First-principles data

Sc2InN3 [#164] by PW91 -> volume 12 Å³ per atom
Mo3VS4Se4 [P3m1] by PBE+D3(BJ) -> energy of formation -0.8 eV per atom